amorphous Al2O3 film on amorphous In3GaZn2O8, added Al atom (bonded to 6 O at 1.84 to 2.23 Å; 6.5 Å into the amorphous In3GaZn2O8 from the interface) at Al on In's site with added H (charge +1; 6.9 Å into the amorphous In3GaZn2O8 from the interface) in a stack; HSE06 ΔSCF (remark: atoms' shifts narrowly missed their lab check; one small model of the interface; includes this model's interface dipole); Al 2p core-electron binding energy (CEBE) relative to Ev of amorphous In3GaZn2O8, after one-point calibration to experiment: 72.08 eV
amorphous SiO2 between TiN(001) electrodes with 1.7 more O per nm², added Al atom (bonded to 2 O at 1.79 to 1.82 Å and 1 Ti at 2.99 Å; 2.0 Å into the amorphous SiO2 from the electrode's outer plane) at Al on N's site (2.0 Å into the amorphous SiO2 from the electrode's outer plane) in a stack; r²SCAN ΔSCF (remark: atoms' shifts narrowly missed their lab check; one small model of the interface; atoms move off their sites; the oxide's binding energies are probably too high); Fermi-level-referenced Al 2p binding energy (calibrated with one measured line): 73.41 eV
amorphous Al2O3 capacitor with W(110) electrodes and 6.2 excess O atoms per nm², Al atom (bonded to 4 O at 1.75 to 1.88 Å and 1 H at 1.80 Å; bonded to the added H; 2.8 Å into the amorphous Al2O3 from the electrode's outer plane) at H on O's site (1.5 Å into the amorphous Al2O3 from the electrode's outer plane) in a stack; PBEsol ΔSCF on r²SCAN geometries (remark: atoms' shifts narrowly missed their lab check; one small model of the interface; the stack has a lower, rebuilt form; includes a wider rearrangement of the stack; atoms move off their sites; the oxide's binding energies are probably too high); Fermi-level-referenced Al 2p binding energy (calibrated with one measured line): 74.74 eV
monoclinic HfO2(001) slab supported on non-crystalline SiO2, added Al atom (bonded to 3 O at 1.90 to 2.03 Å and 1 Al at 2.69 Å; 1.3 Å into the monoclinic HfO2 from the interface) at an O vacancy with 2 Al in place of 2 Hf beside it (charge -2; 1.3 Å into the monoclinic HfO2 from the interface) in a stack; HSE06 ΔSCF (remark: atoms' shifts narrowly missed their lab check; one small model of the interface; includes a wider rearrangement of the stack); core-level Al 2p binding energy (from the valence band maximum of monoclinic HfO2, calibrated to one measured line): 70.27 eV
Mo/a-Al2O3/Mo junction with (110)-oriented electrodes, Al atom (bonded to 3 O at 1.82 to 1.86 Å and 3 Mo at 2.78 to 3.00 Å; 2.3 Å into the amorphous Al2O3 from the electrode's outer plane) in a stack; r²SCAN ΔSCF (remark: atoms' shifts narrowly missed their lab check; one small model of the interface; the stack has a lower, rebuilt form; the oxide's binding energies are probably too high); Fermi-level-referenced Al 2p binding energy (calibrated with one measured line): 74.04 eV